When a Zn atom (bonded to 4 O; 3.49 Å from the defect) at an O vacancy (charge +2; the missing O was bonded to 2 Ga and 1 Zn; nearest metals Zn at 2.6 Å, Ga at 3.0 Å, Zn at 3.1 Å, Ga at 3.1 Å and In at 3.1 Å) in a-In–Ga–Zn–O with cation ratio In:Ga:Zn = 1:1:4 is calculated with LAK on r²SCAN geometries (remark: such values missed their lab check; a learned potential made the glass; includes a lasting rearrangement of the glass), the electric quadrupole interaction constant C_Q(⁶⁷Zn) is 26.2 MHz.
We ran r2SCAN on a Zn atom (bonded to 5 O; 2.70 Å from the defect) at interstitial H (charge -1; as a hydroxyl; nearest metals Zn at 2.4 Å, Zn at 2.5 Å, Zn at 2.6 Å, Zn at 2.6 Å and Zn at 2.7 Å) in amorphous oxide of In and Zn in the atomic ratio 1:3 (remark: such values missed their lab check; a learned potential made the glass; it may ionize in a larger cell; metals trap two of the electrons, and in HSE06 such forms are almost never as stable as charge +1) and found that its electric quadrupole interaction constant C_Q(⁶⁷Zn) is 13.9 MHz and its EFG asymmetry parameter η is 0.81.
We ran r2SCAN on a Zn atom (bonded to 4 O at 1.87 to 2.10 Å) in low-density amorphous structure of InGaZnO4 at 4.75 grams per cubic centimetre (undefected host, quenched structure no. 3) (remark: such values missed their lab check; a learned potential made the glass) and found that its electric quadrupole interaction constant C_Q(⁶⁷Zn) is -31.8 MHz and its EFG asymmetry parameter η is 0.48.
We ran HSE06 on r²SCAN geometries on a Zn atom (bonded to 4 O at 1.95 to 2.01 Å) in a-In–Ga–Zn–O with cation ratio In:Ga:Zn = 1:1:2 (undefected host, quenched structure no. 3) (remark: such values missed their lab check; a learned potential made the glass) and found that its electric quadrupole interaction constant C_Q(⁶⁷Zn) is 14.4 MHz.
We ran r2SCAN on a Zn atom (bonded to 4 O; 3.51 Å from the defect) at an O vacancy (charge +2; the missing O was bonded to 2 Ga and 1 Zn; nearest metals Ga at 1.8 Å, Zn at 2.0 Å, Ga at 2.7 Å, Zn at 3.0 Å and Zn at 3.5 Å) in a-In–Ga–Zn–O with cation ratio In:Ga:Zn = 1:3:6 (remark: such values missed their lab check; a learned potential made the glass; includes a lasting rearrangement of the glass) and found that its electric quadrupole interaction constant C_Q(⁶⁷Zn) is 28.3 MHz and its EFG asymmetry parameter η is 0.65.